{"formula": "Cs2NaTlF6", "sg": "Fm-3m", "case": "Au substituting for Tl, 1 in 4", "xc": "mBJ", "calculated highest occupied to lowest unoccupied eigenvalue gap [eV]": 2.462}
{"formula": "tetragonal perovskite PbTiO3", "case": "Rh_Pb, substituted fraction x = 1/8", "xc": "DFT-HSE06", "calculated highest occupied to lowest unoccupied eigenvalue gap [eV]": 2.155, "total spin magnetic moment of the cell [μ_B]": 1, "largest on-site spin moment [μ_B]": 0.840}
{"formula": "β-FeSO4", "case": "Al_Fe, substituted fraction x = 1/8", "xc": "PBEsol0", "calculated highest occupied to lowest unoccupied eigenvalue gap [eV]": 0.480, "total spin magnetic moment of the cell [μ_B]": 27, "largest on-site spin moment [μ_B]": 3.622}
{"formula": "trigonal B4P3As", "sg": "P3m1", "case": "V_B (q = 0) (site 3 of 4), 32-atom supercell", "xc": "DFT (LDA)", "calculated highest occupied to lowest unoccupied eigenvalue gap [eV]": 0.000}
{"formula": "tetragonal ScAlN2", "sg": "P4mm", "case": "Ti_Sc (site 1 of 3), substituted fraction x = 1/12", "xc": "DFT-HSE06", "calculated highest occupied to lowest unoccupied eigenvalue gap [eV]": 0.000}
{"formula": "tetragonal In4Ga3Sb7", "sg": "I-4m2", "case": "Ge_Ga (site 2 of 2), substituted fraction x = 1/6", "xc": "DFT-HSE06", "calculated highest occupied to lowest unoccupied eigenvalue gap [eV]": 0.000}
{"formula": "orthorhombic In2NP", "sg": "Pmm2", "case": "In_i (q = 0), 24-atom supercell", "xc": "DFT (LDA)", "calculated highest occupied to lowest unoccupied eigenvalue gap [eV]": 0.000}
{"formula": "24R-SiC", "sg": "R3m", "case": "Cu substituting for Si (site 5 of 8), 12.5% Cu", "xc": "BEEF-vdW", "calculated highest occupied to lowest unoccupied eigenvalue gap [eV]": 0.000}
{"formula": "In4NP3", "sg": "Amm2", "xc": "HISS", "calculated highest occupied to lowest unoccupied eigenvalue gap [eV]": 0.040}
{"formula": "triclinic PbBi3Fe3TiO12", "sg": "P1", "case": "V_O (q = 0) (site 10 of 12), 40-atom supercell", "xc": "vdW-DF-cx", "remark": "not the ground state", "calculated highest occupied to lowest unoccupied eigenvalue gap [eV]": 0.000}
{"formula": "orthorhombic NiB4O7", "sg": "Cmcm", "xc": "DFT-HSE06", "calculated highest occupied to lowest unoccupied eigenvalue gap [eV]": 4.803, "largest on-site spin moment [μ_B]": 1.758}
{"formula": "KAgSiF6", "sg": "P312", "case": "neutral K interstitial, 27-atom cell", "xc": "DFT-PBEsol", "calculated highest occupied to lowest unoccupied eigenvalue gap [eV]": 0.000}
{"formula": "BaMo6Te6", "sg": "P-6", "xc": "optB88-vdW", "calculated highest occupied to lowest unoccupied eigenvalue gap [eV]": 0.000}
{"formula": "InAs", "case": "Pt_In, substituted fraction x = 1/16", "xc": "TPSSh", "remark": "doubtful: a hybrid seldom loses a moment, so this one has probably kept a false state from its start", "calculated highest occupied to lowest unoccupied eigenvalue gap [eV]": 0.000, "total spin magnetic moment of the cell [μ_B]": 0.002, "largest on-site spin moment [μ_B]": 0.002}
{"formula": "monoclinic CaTiF5", "sg": "C2/c", "case": "S_F (site 1 of 3), substituted fraction x = 1/20", "xc": "HISS", "calculated highest occupied to lowest unoccupied eigenvalue gap [eV]": 1.342, "total spin magnetic moment of the cell [μ_B]": 3, "largest on-site spin moment [μ_B]": 0.765}
{"formula": "RbSO4F", "sg": "P-1", "case": "P substituting for S, 25% P", "xc": "DD-r²SCANH", "calculated highest occupied to lowest unoccupied eigenvalue gap [eV]": 5.244, "total spin magnetic moment of the cell [μ_B]": 1, "largest on-site spin moment [μ_B]": 0.466}
{"formula": "hexagonal Cs5KBi2", "sg": "P-6m2", "case": "Na_K, substituted fraction x = 1/4", "xc": "DFT-HSE06", "calculated highest occupied to lowest unoccupied eigenvalue gap [eV]": 0.189}
{"formula": "trigonal In4N3As", "sg": "P3m1", "xc": "optB88-vdW", "calculated highest occupied to lowest unoccupied eigenvalue gap [eV]": 0.000}
{"formula": "monoclinic Cd7S3SeTe3", "sg": "Cm", "case": "I_Te (site 1 of 3), substituted fraction x = 1/9", "xc": "r²SCAN+D4", "calculated highest occupied to lowest unoccupied eigenvalue gap [eV]": 0.000}
{"formula": "rhombohedral Ga6Ge5", "sg": "R-3c", "case": "Ga_i (q = 0), 44-atom supercell", "xc": "DFT-r2SCAN", "calculated highest occupied to lowest unoccupied eigenvalue gap [eV]": 0.000}
{"formula": "tetragonal In2SnS", "sg": "I-42d", "case": "Ge_Sn, substituted fraction x = 1/8", "xc": "DFT-PBEsol", "calculated highest occupied to lowest unoccupied eigenvalue gap [eV]": 0.000}
{"formula": "orthorhombic Ag2BiO3", "sg": "Pnn2", "case": "Au_Ag (3-fold site), substituted fraction x = 1/8", "xc": "HSEsol", "calculated highest occupied to lowest unoccupied eigenvalue gap [eV]": 2.060}
{"formula": "trigonal In5AlAs5Sb", "sg": "P3m1", "case": "V_As (q = 0) (site 5 of 5), 36-atom supercell", "xc": "DFT-r2SCAN", "calculated highest occupied to lowest unoccupied eigenvalue gap [eV]": 0.000}
{"formula": "monoclinic Ga5AlSb6", "sg": "Pm", "case": "V_Sb (q = 0) (site 6 of 6), 24-atom supercell", "xc": "DFT (LDA)", "calculated highest occupied to lowest unoccupied eigenvalue gap [eV]": 0.000}